First-principles data

r²SCAN predicts that the (101) face of Pd₈Al₂₁ (space group I4₁/a, no. 88) (Al-terminated, with PdAl₃ beneath) has a surface relaxation Δz of the outer Al atoms (relative to the slab center, outward positive) of -0.40 Å.
r²SCAN gives the (110) face of ordered CoGa₀.₅Al₀.₅ (space group Fm3̄m, no. 225) (Co₂GaAl-terminated, with Co₂GaAl beneath) a surface relaxation Δz of the outer Ga atoms (relative to the slab center, outward positive) of 0.09 Å, a surface relaxation Δz of the outer Al atoms (relative to the slab center, outward positive) of 0.05 Å and a surface relaxation Δz of the outer Co atoms (relative to the slab center, outward positive) of -0.01 Å.
r2SCAN+rVV10 gives the (102) surface of Cd4Te2SeS (space group I-42m) (ending in Cd4Te2SeS over Cd4Te2SeS) a surface relaxation Δz of the outer Te atoms (relative to the slab center, outward positive) of 0.34 Å, a surface relaxation Δz of the outer S atoms (relative to the slab center, outward positive) of -0.01 Å and a surface relaxation Δz of the outer Se atoms (relative to the slab center, outward positive) of 0.10 Å.
r²SCAN predicts that the (010) surface of Au3SnP7 (space group P21/m) (ending in half a plane of AuSnP over Au) has a surface relaxation Δz of the outer Au atoms (relative to the slab center, outward positive) of -0.35 Å, a surface relaxation Δz of the outer Sn atoms (relative to the slab center, outward positive) of -0.33 Å and a surface relaxation Δz of the outer P atoms (relative to the slab center, outward positive) of -0.02 Å.
r2SCAN+rVV10 gives the (010) surface of Pb6Se5 (space group C2/m) (ending in half a plane of Pb2Se over 2 Pb) a surface relaxation Δz of the outer Pb atoms (relative to the slab center, outward positive) of -0.19 Å and a surface relaxation Δz of the outer Se atoms (relative to the slab center, outward positive) of 0.09 Å.
r2SCAN+rVV10 gives the (0001) face of BiSb₂Te₃ (space group P3̄m1, no. 164) (Te-terminated, with Bi beneath) a surface relaxation Δz of the outer Te atoms (relative to the slab center, outward positive) of 0.00 Å.
r²SCAN predicts that the (0001) face of CaZn(CO₃)₂ (space group R3̄, no. 148) (terminated by half a layer of Zn, with CO₃ beneath) has a surface relaxation Δz of the outer Zn atoms (relative to the slab center, outward positive) of -0.43 Å.
r2SCAN+rVV10 gives the (110) surface of C24H22Na2O12P4 (space group P-1) (ending in H (out of H3C2PO) over 2 O, HO, half a plane of H, half a plane of H, HC, P, H2C2PO (out of H3C2PO) and C) a surface relaxation Δz of the outer H atoms (relative to the slab center, outward positive) of -0.03 Å.